(110) rock-salt CZr surface [Fm-3m, no. 225], 6.6 Å thin film
functional: r2SCAN meta-GGA
near-Fermi-level density of states (DOS, window half-width ≈ 0.2 eV): 0.167 states/eV per atom

CoCu2 intermetallic [I4/mmm, no. 139], (100) facet, 6.1 Å thin film
functional: DFT (PBEsol)
mean nearest-neighbour (NN) spacing: 2.388 Å
vertical distance between the film's topmost and bottommost nuclei: 4.842 Å
smallest interatomic separation: 2.248 Å